When the removal of one bromine atom from an isolated SnBr2 molecule to leave SnBr is calculated with PBE0-D3(BJ)//ωB97X-D3(BJ) (remark: not checked against measurements), the BDE at 0 K is 3.36 eV.
We ran B2GP-PLYP-D3(BJ)//ωB97X-D3(BJ) on the removal of one chlorine atom from an isolated SnH3Cl molecule to leave SnH3 (remark: not checked against measurements) and found that its BDE at 0 K is 3.92 eV.
We ran B2GP-PLYP-D3(BJ)//ωB97X-D3(BJ) on the gas-phase dissociation YH(OMe)2 → YH(OMe) + OCH3 (remark: not checked against measurements) and found that its BDE at 0 K is 4.96 eV.
When the gas-phase dissociation ZnMe(Me-amd) → ZnMe + Me-amd (Me-amd: N,N'-dimethylacetamidinato) is calculated with B2GP-PLYP-D3(BJ)//ωB97X-D3(BJ) (remark: not checked against measurements), the BDE at 0 K is 3.78 eV.
When the gas-phase dissociation InMe(NEt2) → In(NEt2) + CH3 is calculated with r2SCAN-D4//ωB97X-D3(BJ) (remark: not checked against measurements), the BDE at 0 K is 0.70 eV.
When the gas-phase dissociation RuOBr4 → RuOBr3 + Br is calculated with CCSD(T)//ωB97X-D3(BJ) (remark: not checked against measurements; some of this molecule's thresholds have a large triples correction), the BDE at 0 K is 1.22 eV.
We ran B2GP-PLYP-D3(BJ)//ωB97X-D3(BJ) on the removal of one bromine atom from an isolated CrO2Br2 molecule to leave CrO2Br (remark: not checked against measurements; the double hybrid and the other functionals disagree; spin-contaminated) and found that its BDE at 0 K is 3.84 eV.
We ran r2SCAN-D4//ωB97X-D3(BJ) on the gas-phase dissociation NbH3 → NbH2 + H (remark: not checked against measurements; a structure keeps a stray imaginary mode) and found that its BDE at 0 K is 2.67 eV.
When vapor-phase SiH2(OH) splitting into neutral SiH2 and OH fragments is calculated with r2SCAN-D4//ωB97X-D3(BJ) (remark: not checked against measurements), the BDE at 0 K is 4.47 eV.
We ran PBE0-D3(BJ)//ωB97X-D3(BJ) on the gas-phase dissociation GaH2(NHMe) → GaH2 + NHMe (remark: not checked against measurements) and found that its BDE at 0 K is 3.54 eV.
We ran r2SCAN-D4//ωB97X-D3(BJ) on the gas-phase dissociation MoCpMe2 → MoCpMe + CH3 (remark: not checked against measurements; a ground state's spin is unsure) and found that its BDE at 0 K is 2.24 eV.
We ran PBE0-D3(BJ)//ωB97X-D3(BJ) on the gas-phase dissociation i-C4H10 → iPr + CH3 (parent molecule: isobutane) (remark: not checked against measurements) and found that its BDE at 0 K is 3.55 eV.
We ran r2SCAN-D4//ωB97X-D3(BJ) on the gas-phase dissociation SiCl2(OtBu) → SiCl2 + OtBu (remark: not checked against measurements) and found that its BDE at 0 K is 3.22 eV.
When the removal of one chlorine atom from an isolated SiClI molecule to leave SiI is calculated with PBE0-D3(BJ)//ωB97X-D3(BJ) (remark: not checked against measurements), the BDE at 0 K is 4.26 eV.
We ran PBE0-D3(BJ)//ωB97X-D3(BJ) on the removal of one fluorine atom from an isolated IrF3Cl molecule to leave IrF2Cl (remark: not checked against measurements) and found that its BDE at 0 K is 3.48 eV.
We ran PBE0-D3(BJ)//ωB97X-D3(BJ) on the gas-phase dissociation Mo(NtBu)2 → Mo(NtBu) + NtBu (remark: not checked against measurements; a ground state's spin is unsure) and found that its BDE at 0 K is 4.79 eV.
When the gas-phase dissociation Ir(Me-amd)(CO) → Ir(Me-amd) + CO (Me-amd: N,N'-dimethylacetamidinato) is calculated with PBE0-D3(BJ)//ωB97X-D3(BJ) (remark: not checked against measurements), the BDE at 0 K is 3.40 eV.
When the gas-phase dissociation Ti(NMe2)2 → Ti(NMe2) + NMe2 is calculated with PBE0-D3(BJ)//ωB97X-D3(BJ) (remark: not checked against measurements; a ground state's spin is unsure), the BDE at 0 K is 3.43 eV.
We ran ωB97M-V//ωB97X-D3(BJ) on the gas-phase dissociation BCl3(SMe2) → BCl3 + Me2S (remark: not checked against measurements) and found that its BDE at 0 K is 0.65 eV.
When the gas-phase dissociation SiH3(vinyl) → SiH3 + C2H3 is calculated with B2GP-PLYP-D3(BJ)//ωB97X-D3(BJ) (remark: not checked against measurements), the BDE at 0 K is 4.06 eV.
When the gas-phase dissociation HfCp(NH2) → HfCp + NH2 is calculated with r2SCAN-D4//ωB97X-D3(BJ) (remark: not checked against measurements), the BDE at 0 K is 4.42 eV.
We ran CCSD(T)//ωB97X-D3(BJ) on the removal of one bromine atom from an isolated SiHBr3 molecule to leave SiHBr2 (remark: not checked against measurements) and found that its BDE at 0 K is 3.86 eV.
We ran B2GP-PLYP-D3(BJ)//ωB97X-D3(BJ) on the gas-phase dissociation InOI → InI + O (remark: not checked against measurements) and found that its BDE at 0 K is 2.36 eV.
We ran r2SCAN-D4//ωB97X-D3(BJ) on the gas-phase dissociation MoMeCl2 → MoCl2 + CH3 (remark: not checked against measurements) and found that its BDE at 0 K is 2.38 eV.